DFT results

According to RPBE on rescaled r2SCAN geometries, H interstitial migration in TiB2 [P6/mmm] (remark: not checked against measurements) has a migration barrier for diffusion within the (001) plane (without zero-point energy) of 0.50 eV and a migration barrier for diffusion within the (001) plane (with zero-point energy from r2SCAN) of 0.48 eV.